Simulation summary

Task: estimate the r²SCAN+rVV10 result for a (041) slab of YReB$_4$ (yttrium rhenium boride) (space group Pbam, no. 55).
Answer: vacuum work function 4.03 eV

Task: estimate the r²SCAN+rVV10 result for C$_6$Te$_2$F$_{12}$ (space group P2$_1$/c, no. 14).
Answer: self-trapped hole level depth 0.30 eV and self-trapped hole (STH) binding energy 0.109 eV